| Crystal | Symmetry | Case | Method | Remark | Result | measured |
|---|---|---|---|---|---|---|
| PbSnSTe | R3m, No. 160 | under 2 GPa | DFT (PBE) | - | lowest Γ-point phonon frequency excluding acoustic modes (imaginary reported as negative) 35.84 1/cm | - |
| ordered AlAs0.5Sb0.5 | P3m1, No. 156 | - | r2SCAN meta-GGA | without LO-TO splitting | highest Γ-point phonon frequency 365 1/cm | - |
| ordered Sn0.25Si0.75 | P3m1, No. 156 | constrained to the GeSi3 lattice | PET-MAD-S 1.6 (machine-learned potential) | - | B0 120 GPa | - |
| Zr2SSe3 | P3m1 | - | PBE+D3(BJ) | - | density 5.273 g cm⁻³; mean NN distance 2.641 angstrom; lattice parameter a 3.710 angstrom; cell length c 11.92 angstrom; ⟨d⟩ from the Zr site to its 6 NNs 2.653 angstrom | - |
| calcite-type GaBO3 | R-3c, No. 167 | - | r2SCAN meta-GGA | doubtful | directionally averaged hole effective mass (harmonic mean) 1.379 m0 | - |
| DyFe2Si2 | I4/mmm, No. 139 | - | AM05+U | - | theoretical band-gap energy 0.0 eV | - |
| LaLuAl2O6 | P4/mmm, No. 123 | - | SevenNet-0 (machine-learned potential) | without LO-TO splitting | highest Γ-point phonon frequency 853 1/cm | - |
| BiSbTe3 | Cm | at 1 GPa | PBE+D3(BJ) | doubtful | mean density of states in a window of roughly ±0.2 eV centred on EF 0.068 states/eV per atom | - |
| MnOTe | Imm2, No. 44 | -1% biaxial strain parallel to (001) | DFT (PBEsol) | - | magnetic moment 0.0 Bohr magnetons per atom | - |
| Sc3Al2N5 | I4/mmm | - | DFT (PBE) | - | theoretical band-gap energy 0.3 eV | - |
| 2H-AlP | - | - | DFT (PBEsol) | - | cell volume per atom 20 Å^3/atom | - |
| ordered TiSnS2.5Se1.5 | Pm, No. 6 | -2.4% strain applied along the [100] axis | r2SCAN+rVV10 | doubtful: the average over energy may be far from the value at the Fermi level itself, and can even change the other way | mean density of states in a window of roughly ±0.4 eV centred on EF 0.202 states/eV per atom | - |
| Ca2Mn2N | P4/mmm | -1% biaxial strain in the (001) plane | r2SCAN+rVV10 | - | mean density of states in a window of roughly ±0.4 eV centred on EF 0.617 states/eV per atom | - |
| Y2C2N4O | C2/c, No. 15 | -0.5% biaxial strain parallel to (001) | HSE06@PBE | - | theoretical band-gap energy 4.8 eV | - |
| LiC | Immm, No. 71 | - | LDA+SOC | - | theoretical minimum direct energy gap 3.520 eV | - |
| Nb2AlC MAX phase | P63/mmc | +1.5% biaxial strain in the (0001) plane | RPBE | - | mean density of states in a window of roughly ±0.2 eV centred on EF 0.418 states/eV per atom | - |
| BeCdNCl | P3m1, No. 156 | under 20 GPa | DFT (PBEsol) | without LO-TO splitting | highest Γ-point phonon frequency 1243 1/cm | - |
| alpha-quartz BeF2 | - | - | GW (G0W0@PBE) | - | theoretical band-gap energy 12.8 eV | - |
| GaAlNP | P3m1, No. 156 | +2% biaxial strain parallel to (0001) | DFT-LDA | - | strain energy 9.000 meV per atom; average in-plane normal stress (+ tensile, − compressive) 4.808 GPa | - |
| Mg5S2SeTe2 | I-4m2 | - | DFT (PBE) | - | electron effective mass m* 0.22 m0 | - |
| half-Heusler TiCoSb | - | +2.4% strain applied along the [110] axis | r2SCAN meta-GGA | - | low-frequency dielectric constant 30 | - |
| CrBr2 | C2/m, No. 12 | - | HSE06 hybrid DFT | not the ground state | magnetic moment 1.3 Bohr magnetons per atom | - |
| TiO | P42/mmc | at 10 GPa | DFT-LDA | doubtful | mean density of states in a window of roughly ±0.2 eV centred on EF 0.639 states/eV per atom | - |
| SnGeSi10 | Cm, No. 8 | -1% biaxial strain parallel to (100) | r2SCAN meta-GGA | - | cell volume per atom 21 Å^3/atom | - |
| VPtS2Se2 | P-3m1, No. 164 | - | r2SCAN+rVV10 | - | cell volume per atom 20 Å^3/atom | - |
| TlFeO3 | R-3c, No. 167 | collinear AFM, moments changing sign from one (0001) plane to the next | LAK | - | largest local magnetic moment (spin contribution) 4.083 Bohr magnetons | - |
| ordered Ni2Sn0.5Si0.5 | P-6m2, No. 187 | - | DFT (PBEsol) | - | formation energy -0.3 eV atom⁻¹ | - |
| Cd2ZnS2Se | P3m1 | +2.25% biaxial strain in the (0001) plane, other dimensions held | DFT (PBEsol) | - | directionally averaged hole effective mass (harmonic mean) 0.285 m0; strain energy 8.492 meV per atom; average in-plane normal stress (+ tensile, − compressive) 2.683 GPa | - |
| SnO2 | Fd-3m, No. 227 | - | r2SCAN+D3(BJ) | - | electron effective mass m* 0.30 m0 | SnO2 (P42/mnm): electron mass = 0.3 m_e (density-of-states) |
| Zr3Mo3GaSn | R3, No. 146 | - | r2SCAN+rVV10 | - | mean density of states in a window of roughly ±0.2 eV centred on EF 1.032 states/eV per atom | - |
| Ga3ScO6 | R32, No. 155 | - | DFT (PBEsol) | - | density 5.697 g cm⁻³; mean NN distance 1.949 angstrom; lattice parameter a 5.080 angstrom; cell length c 27.39 angstrom | - |
| Ruddlesden–Popper K2NiF4 | - | +2.4% biaxial strain parallel to (001) | PBEsol+U | - | largest local magnetic moment (spin contribution) 1.846 Bohr magnetons | unstrained K2NiF4 (K2NiF4 type, I4/mmm): ordered moment = 2 μB (for Ni) |